DFT results

alpha-B6O by DFT-r2SCAN → density 2.62 g/cm³, energy above competing phases -41 meV/atom, cohesive energy 6.47 eV/atom [experiment: density = 2.64 g/cm³ (B4C type, powder)]
monoclinic KCrF3 by r²SCAN+U → density 3.38 g/cm³, energy above competing phases 43 meV/atom
Mn2Se3 (C2/m, monoclinic) by r²SCAN+rVV10 → largest atomic moment 4.09 μB, magnetisation 0.88 T, size of the spin polarisation at Fermi level 100 %, lead of parallel spins over the best other order 28 meV per magnetic atom
Ba7SrTi8O24 (I4mm), (100) surface by r²SCAN+U → surface energy 1.23 J/m²